- amorphous InGaZnO4 of low density (4.75 g/cm³), In atom (neighbours O at 2.12, 2.12, 2.16, 2.20 and 2.20 Å; nearest metal Zn at 2.98 Å; 5.64 Å from the defect) at an O vacancy holding one H (charge 0; as H on metal; the missing O was bonded to 2 Ga and 1 Zn; nearest metals Zn at 1.7 Å, Ga at 1.7 Å, Ga at 2.7 Å, Ga at 3.6 Å and In at 3.8 Å): LAK on r2SCAN geometries (remark: a learned potential made the glass; it may ionize in a larger cell; this form is never the stable one in HSE06) net s spin on the atom (in its PAW sphere) 0.012 electrons, net p spin on the atom (in its PAW sphere) 0.008 electrons, net d spin on the atom (in its PAW sphere) 0.007 electrons